* orthorhombic Ta2TiMoP4 in Pmm2: MACE-MPA-0 (machine-learned potential) (remark: without LO-TO splitting) highest-frequency Γ mode without LO–TO splitting 268 cm-1
* cubic ZrRuNiAl in F-43m: LDA volume per atom 14.3 Å^3/atom
* Cu2GaAlOSe3 in P1: LDA volume per atom 17.9 Å^3/atom
* trigonal Tl2ZrF6 in P-3m1, biaxially strained by +2% in the (0001) plane: r2SCAN strain energy E_s 2.097 meV/atom, direction-averaged in-plane stress σ_ip (positive for tension) 0.953 GPa
* monoclinic ScSbF6 in C2/m, same cell size and shape as InSbF6: r2SCAN (remark: without LO-TO splitting) highest-frequency Γ mode without LO–TO splitting 577 cm-1
* IBr in P21/c: HSE06+D3(BJ) (remark: doubtful: it relaxed to a cell whose proportions differ from the given one's by over 8%) volume per atom 36.3 Å^3/atom
* tetragonal VIr2Zn in P4/mmm: r2SCAN a 2.826 Å, c lattice constant 6.851 Å, density ρ 15.20 g/cc, average nearest-neighbour interatomic distance 2.613 Å, shortest Ir nearest-neighbour distance 2.594 Å, first-shell Ir bond distance (max.) 2.826 Å
* monoclinic HfNb4 in C2/m: MACE-MPA-0 (machine-learned potential) enthalpy of formation 0.03 eV/atom
* orthorhombic ordered Cd0.5Zn0.5Se in Pmc2_1: HSE06 (remark: without LO-TO splitting) highest-frequency Γ mode without LO–TO splitting 210 cm-1
* trigonal ZrTi2Ni3Si3 in P3m1, ε_biax = +3% in the (0001) plane, all other strains zero: LC-ωPBE computed E_gap 4.63 eV
* YTiN2 in R-3m: HSE06 bulk modulus K 231 GPa
* AuSn2Sb in R3m: r2SCAN enthalpy of formation 0.02 eV/atom
* rhombohedral Pb4CdSe2Te3 in R3m: PBEsol enthalpy of formation -0.41 eV/atom
* BaAgAuF6 in C2: PBEsol isotropic aggregate V_S 1.280 km/s, Debye temperature derived from elastic moduli 167.0 K
* tetragonal Sn5C3Ge2 in I-4m2: HSE06 enthalpy of formation 0.70 eV/atom
* rhombohedral MnMoF6 in R-3: PBEsol elastic constant C13 14.69 GPa, elastic constant C33 51.01 GPa, elastic constant C44 30.40 GPa, max. atomic spin moment m_s 4.226 Bohr magnetons, polycrystalline Poisson's ratio ν (Hill average) 0.059, isotropic aggregate V_P 3.176 km/s